According to PBEsol, In$_6$Sb$_2$Se$_3$S [#38] (remark: doubtful: the cell and its end members may not have kept one structure) has an enthalpy of mixing ΔH$_{mix}$ from the I4/mmm end members In$_3$SbSe$_2$ and In$_3$SbS$_2$ of 1.389 meV/atom.